DFT results

formula  case  method  remark  result
N_O point defect close to the interface of amorphous SiO2 on amorphous InGaZnO4  a-InGaZnO4 side, 3.0 Å from interface 1, local coordination 1 Ga + 1 In + 2 Zn  hybrid DFT (HSE06)  one site in one model  net spin magnetic moment in charge state -1 0.00 Bohr magnetons; shortest bond length of the N atom, to Ga, charge state -1 1.870 Å; atomic charge of N in the intrinsic atomic orbital basis, charge state -1 -1.30 e
Si dangling bond (backed by two O and one Si) with P in place of the Si near the interface of SiO2 on Si(111)  distance from interface 1 into the amorphous SiO2: 1.4 Å  hybrid DFT (HSE06)  one site in one model  net spin magnetic moment in charge state 0 0.00 Bohr magnetons; shortest bond length of the P atom, to O, charge state 0 1.639 Å; atomic charge of P in the intrinsic atomic orbital basis, charge state 0 0.85 e
interface-adjacent H interstitial in the Al2O3/Al0.25Ga0.75N(0001) heterostructure  a-Al2O3 on N-face Al0.25Ga0.75N(000-1), interface 2, 4.6 Å into the a-Al2O3, 1 O neighbours for q = +1, 2 Al for q = -1  hybrid DFT (HSE06)  one site in one model; its depth differs with its charge  net spin magnetic moment in charge state +1 0.00 Bohr magnetons; shortest bond length of the H atom, to O, charge state +1 0.984 Å; atomic charge of H in the intrinsic atomic orbital basis, charge state +1 0.40 e
a Ge vacancy near the interface of GeO2 on Ge(001)  5.1 Å into the Ge from interface 1, at a site bonded to 4 Ge  hybrid DFT (HSE06)  one site in one model  net spin magnetic moment in charge state -1 1 Bohr magnetons; shortest Ge-Ge distance across the vacancy in charge state -1 3.32 Å; maximum Hirshfeld spin moment on a single atom (Ge), charge state -1 0.14 Bohr magnetons
an N dangling bond (backed by two Si) with S in place of the N near the interface of nitrided SiO2 on Si0.75Ge0.25(110) strained to Si  0.2 Å into the Si0.75Ge0.25 from interface 2  hybrid DFT (HSE06)  one site in one model  net spin magnetic moment in charge state 0 0.00 Bohr magnetons; shortest bond length of the S atom, to Si, charge state 0 2.084 Å; atomic charge of S in the intrinsic atomic orbital basis, charge state 0 -0.39 e
H interstitial near the interface between HfO2/SiO2 and Si0.75Ge0.25(001) strained to Si  0.0 Å into the Si0.75Ge0.25 from interface 1, the upper (001) face of Si0.75Ge0.25 against SiO2, bonded to 1 Ge + 1 Si at charge +1, bonded to 1 Si at charge -1  hybrid DFT (HSE06)  one site in one model  net spin magnetic moment in charge state +1 0.00 Bohr magnetons; shortest bond length of the H atom, to Si, charge state +1 1.591 Å; atomic charge of H in the intrinsic atomic orbital basis, charge state +1 -0.15 e
V_N + H near the Al2O3/GaN(0001) interface  interface 1 (Al2O3 on Ga-polar GaN(0001)), 4.1 Å into the GaN  hybrid DFT (HSE06)  one site in one model; the passivant doesn't stay bonded at the defect; its depth differs with its charge  net spin magnetic moment in charge state +3 1 Bohr magnetons; shortest bond length of the H atom, to N, charge state +3 1.008 Å; atomic charge of H in the intrinsic atomic orbital basis, charge state +3 0.25 e; maximum Hirshfeld spin moment on a single atom (Ga), charge state +3 0.21 Bohr magnetons
an O vacancy with added NH near the interface of SiO2 on the polar faces of 4H-SiC (model 3)  0.8 Å into the amorphous SiO2 from interface 1, the Si face, (0001), of 4H-SiC against SiO2  hybrid DFT (HSE06)  one site in one model; the passivant doesn't stay bonded at the defect; its rebonding leaves an atom further out short of a bond  net spin magnetic moment in charge state +1 1 Bohr magnetons; maximum Hirshfeld spin moment on a single atom (N), charge state +1 0.70 Bohr magnetons
an N vacancy near the interface of Al2SiO5 on GaN(0001)  0.8 Å into the GaN from interface 2, the N face, (000-1), of GaN against Al2SiO5, at a site bonded to 3 Ga + 1 Si  hybrid DFT (HSE06)  one site in one model  net spin magnetic moment in charge state +1 0.00 Bohr magnetons; shortest Ga-Ga distance across the vacancy in charge state +1 2.91 Å